DFT results

amorphous indium-gallium oxide (1:5 In:Ga), Ga atom (bonded to 5 O at 1.91 to 2.05 Å), defect-free, melt-quenched sample 3
functional: r2SCAN with semicore states
remark: such values missed their lab check; a learned potential made the glass
NQCC C_Q for Ga-71: 23.7 MHz

amorphous Ga-Zn oxide (Ga:Zn = 2:1), Ga atom (bonded to 4 O; 3.17 Å from the defect) at interstitial H (charge -1; as H on metal; nearest metals Ga at 1.6 Å, Ga at 2.5 Å, Ga at 2.9 Å, Ga at 3.0 Å and Ga at 3.2 Å)
functional: LAK on r2SCAN geometries
remark: such values missed their lab check; a learned potential made the glass; usually not the lowest form at this charge
NQCC C_Q for Ga-71: 18.2 MHz

amorphous gallium-zinc oxide (5:1 Ga:Zn), Ga atom (bonded to 4 O; 3.02 Å from the defect) at an O vacancy with one H 2.2 Å away (charge -1; as H on metal; the missing O was bonded to 2 Ga and 1 Zn; the metals nearest to the vacant site are Ga at 1.4 Å, Ga at 1.6 Å, Zn at 2.4 Å, Ga at 2.7 Å and Zn at 3.1 Å)
functional: r²SCAN
remark: such values missed their lab check; a learned potential made the glass; metals trap two of the electrons
NQCC C_Q for Ga-71: -6.4 MHz
electric-field-gradient (EFG) asymmetry η: 0.64

amorphous gallium-zinc oxide (1:1 Ga:Zn), Ga atom (bonded to 4 O; 3.47 Å from the defect) at an O vacancy holding two H (charge +2; as one H on metal and a hydroxyl; the missing O was bonded to 2 Ga and 1 Zn; nearest metals Ga at 1.9 Å, Ga at 1.9 Å, Ga at 3.5 Å, Zn at 3.8 Å and Ga at 3.8 Å)
functional: r²SCAN
remark: such values missed their lab check; a learned potential made the glass; includes a lasting rearrangement of the glass
NQCC C_Q for Ga-71: 12.0 MHz
electric-field-gradient (EFG) asymmetry η: 0.48

amorphous In-Ga-Zn oxide (In:Ga:Zn = 3:2:1), Ga atom (bonded to 4 O at 1.83 to 1.90 Å), defect-free, quenched sample 6
functional: LAK on r2SCAN geometries
remark: such values missed their lab check; a learned potential made the glass
NQCC C_Q for Ga-71: 16.5 MHz

amorphous In-Ga oxide (In:Ga = 1:2), Ga atom (bonded to 5 O; 2.41 Å from the defect) at an O vacancy (charge +2; the missing O was bonded to 2 In and 2 Ga; nearest metals In at 2.0 Å, Ga at 2.3 Å, Ga at 2.4 Å, In at 2.5 Å and In at 3.5 Å)
functional: HSE06 on r2SCAN geometries
remark: such values missed their lab check; a learned potential made the glass
NQCC C_Q for Ga-71: 18.0 MHz

amorphous In-Ga-Zn oxide (In:Ga:Zn = 1:4:1), Ga atom (bonded to 4 O; to 5 O without the defect; 2.58 Å from the defect) at an O vacancy holding one H (charge +1; as H on metal; the missing O was bonded to 1 In and 2 Ga; nearest metals Ga at 2.1 Å, In at 2.5 Å, Ga at 2.6 Å, Ga at 3.2 Å and Ga at 3.4 Å)
functional: LAK on r2SCAN geometries
remark: such values missed their lab check; a learned potential made the glass
NQCC C_Q for Ga-71: 14.6 MHz